TiVCo2SnBi (I-4), no spin / r2SCAN / formation enthalpy -0.16 eV/atom
triclinic CoSc9Ga2Ta3Nb9O48 (P1) / r2SCAN / formation enthalpy -3.15 eV/atom
hexagonal GeSe (P6_3mc) / r2SCAN+rVV10 / formation enthalpy -0.12 eV/atom [measured: GeSe (Pnma): formation enthalpy = -50.3 kJ/mol, or -0.261 eV/atom (298.15 K, fluorine combustion calorimetry)]
hexagonal Rh3SnBi (P-6m2) / r2SCAN+rVV10 / volume 18.3 A^3/atom